According to DFT (r2SCAN), an O atom (bonded to 3 In; to 3 In and 1 Ga without the defect; 3.97 Å from the defect) at interstitial H (charge -1; as H on metal; nearest metals In at 1.9 Å, Ga at 2.4 Å, In at 2.6 Å, Ga at 2.9 Å and In at 3.0 Å) in amorphous In-Ga oxide (In:Ga = 2:1) (remark: not checked against measurements; a learned potential made the glass; usually not the lowest form at this charge; without the cell's charged background, about 0.2 eV higher per unit of positive charge; with the core hole its sign may differ) has an O 1s XPS binding energy shift (initial-state approximation) referenced to the mean of all O sites in the defect-free film of -0.16 eV and a ΔE_B(O 1s, initial state) with respect to the same site in the defect-free cell of -0.26 eV. At the r2SCAN+rVV10 level, NH2 adsorbed on α-cristobalite SiO2(101) with 4.9 F per nm² (coverage 0.61 per nm², intact) shows a surface distortion energy of 0.03 eV, a molecular deformation energy on adsorption of 0.01 eV, an interaction energy of the deformed adsorbate and surface of -0.34 eV, an E_c^nl contribution to E_ads of -0.09 eV, a change in zero-point energy upon adsorption of 0.05 eV and a highest harmonic wavenumber of the adsorbate of 3455 cm⁻¹. According to r2SCAN with HSE06 band edges, Gd at the In position (Gd_In) in GaInZnO₄ (space group R3m) (chemical potentials referenced to the elemental phases) (remark: the guest's 4f shell is frozen; not checked against measurements) has a midgap formation energy of -4.22 eV and a thermodynamically stable charge state at E_F = E_VBM + E_g/2 of 0.00 e. At the hybrid DFT (HSE06) level, substitutional Fe (Fe_Si) in Si (charge 0, spin 2, about Cs symmetry, nucleus: Si with 4 Si at 2.33 to 2.36 Å, 3.9 Å from the atom with the most spin, mean of 2 alike) shows a ∫(ρ↑ − ρ↓) dV over the atom's Voronoi cell of 0.026 electrons, a s contribution to the site's PAW-sphere spin magnetisation of 0.002 electrons, a PAW-sphere p spin population of the atom of 0.007 electrons and an integrated d spin density inside the atomic PAW sphere of 0.002 electrons. At the RPBE on rescaled r2SCAN geometries level, a free-standing (111) slab, 2.97 nm thick, of Nb (space group Im3̄m) (31 atomic layers thick, [12̄1] transport direction, T = 300 K) (remark: not checked against measurements; a slightly lower magnetic state may exist) shows a ballistic conductance per unit width of 27.6 G₀/nm, a specific ballistic conductance G_b/A of 0.714 ×10¹⁵ S/m², a ballistic conductance per unit area relative to bulk of 0.387 and a ratio of electrical conductivity to that of the bulk for a common constant relaxation time of 0.172. According to rev-vdW-DF2, Ir(CH3C(O)CC(CH3)O)(cod) adsorbed on Ir(111) (cod: 1,5-cyclooctadiene) has a d_max(Ir-C) within the adsorbate of 2.19 angstrom. According to r2SCAN on HSE06 geometries, a complex of B at the Si position and B at the Si position (B_Si–B_Si) in 4H-SiC (4H polytype, charge -1, spin 1/2, on the hexagonal site of Si and the hexagonal site of Si, about C1 symmetry, nucleus: C with 1 B at 1.66 Å and 3 Si at 1.89 to 1.92 Å, 3.17 Å from the atom with the most spin) (remark: in a test radical the isotropic part was over 25% off the all-electron value) has an isotropic HFCC for ¹³C of 11.7 MHz and an axial component b of the carbon-13 hyperfine tensor (A∥ = a + 2b) of 3.27 MHz. At the RPBE-D3//r2SCAN+rVV10 level, atomic N adsorbed on hydroxylated bixbyite In2O3(111), with 3.4 bridging OH per nm² (at an adsorbate coverage of 0.56 per square nanometre) (remark: not checked against measurements; the gap nearly closes, so it's sensitive to the cell and method; a bond of the surface opens) shows an energy of adsorption, negative when adsorption is favorable of -2.13 eV and an E(adsorbate/surface) − E(surface) − ½E(N₂) of 2.92 eV.